Simulation summary

crystal & symmetry & system & functional & result \\
\hline
MgHfO3 & R-3 & temperature: 300 & HSE & lattice thermal conductivity in HSE06 at 300 K in the best direction 8.78 W/(m K); mean lattice thermal conductivity with one isotope of each element at 300 K by the Boltzmann equation in HSE06 8.83 W/(m K); share of the heat-carrying phonons' scattering that is by four-phonon collisions at 300 K by the Boltzmann equation in HSE06 5.5 %; free path beyond which half of the heat is carried at 300 K by the Boltzmann equation in HSE06 77.5 nm; lattice thermal conductivity along a at 300 K by the Boltzmann equation in HSE06 8.78 W/(m K); lattice thermal conductivity along b at 300 K by the Boltzmann equation in HSE06 8.78 W/(m K) \\
MgAl$_2$GeN$_4$ & No. 121 & - & HSE & lattice thermal conductivity in HSE06 at 300 K in the best direction 94.14 W/(m K) \\
β-Sr2SiO4 & P21/c & - & HSE & lattice thermal conductivity in HSE06 at 300 K in the best direction 2.04 W/(m K) \\